DFT results

r2SCAN run on TaNbTiN3 [Amm2, orthorhombic], on the lattice of TaNbVN3 finished: resistivity at 300 K = 33 μΩ cm
PBEsol run on NbNiCu2 [Pmmn, orthorhombic] finished: resistivity at 300 K = 31 μΩ cm
PBEsol run on Ca2Cu3Sb [R-3m], on the lattice of Ca2Pd3Sb finished: resistivity at 300 K = 40 μΩ cm
PBEsol run on NbTa4 [I4/mmm], on the lattice of NbW4 finished: resistivity at 300 K = 11 μΩ cm
PBEsol run on SrMgCd5 [I-4m2, tetragonal] finished: resistivity at 300 K = 13 μΩ cm
PBEsol run on Hf2GaN [R-3m, rhombohedral] finished: resistivity at 300 K = 23 μΩ cm
PBEsol run on LaZnInGa2 [Imm2], on the lattice of LaAuInGa2 finished: resistivity at 300 K = 26 μΩ cm
PBEsol run on CaPdLiZn [R3m, rhombohedral] finished: resistivity at 300 K = 20 μΩ cm
PBEsol run on YZr2 [R-3m, rhombohedral] (remark: doubtful) finished: resistivity at 300 K = 89 μΩ cm
r2SCAN run on Cu5SnSb [P4/mmm, tetragonal] finished: resistivity at 300 K = 9 μΩ cm
r2SCAN run on Zr2AgAl3 [R-3m, rhombohedral] finished: resistivity at 300 K = 41 μΩ cm
PBEsol run on YNi2Al [P63/mmc, hexagonal] finished: resistivity at 300 K = 14 μΩ cm